Simulation summary

Formula & System & Method & Remark & Core-level Ru 3d5/2 binding-energy shift (relative to Ru bonded to 10 C in gaseous Ru(EtCp)2) [eV] & Initial-state part of the Ru 3d5/2 shift (relative to Ru bonded to 10 C in gaseous Ru(EtCp)2) [eV] & Final-state (screening) part of the Ru 3d5/2 shift (relative to Ru bonded to 10 C in gaseous Ru(EtCp)2) [eV] \\
\hline
hydroxylated monoclinic ZrO2(-111), with 4.5 bridging OH per nm² & Ru atom (bonded to 10 C) of intact adsorbed Ru(EtCp)2, coverage 0.75 per nm² & r2SCAN ΔSCF on r2SCAN+rVV10 geometries & not checked against measurements; less sure for a transition metal in a compound & -0.44 & 0.46 & -0.90 \\